First-principles data

We ran r2SCAN+rVV10 on C22H20CuN4O6 [P-1] and found that its me* is 15.00 m0. When W4PCl11 [P1, No. 1] is calculated with r2SCAN+U+rVV10, the me* is 2.30 m0. We ran r2SCAN+rVV10 on C2H14F4O5SZr [P-1, No. 2] and found that its me* is 26.00 m0. We ran r2SCAN+rVV10 on Rb2CuScCl6 [Fm-3m, No. 225] and found that its me* is 7.70 m0. We ran r2SCAN+rVV10 on SeF [P1, No. 1] and found that its me* is 2.20 m0. When C28H12F4N4O2S2 [P-1, No. 2] is calculated with r2SCAN+rVV10, the me* is 1.90 m0. We ran r2SCAN+U on Ce2O2IBr [P4mm, No. 99] and found that its me* is 2.80 m0. When Ca2InGaO5 [Cmc21, No. 36] is calculated with r²SCAN, the me* is 0.35 m0.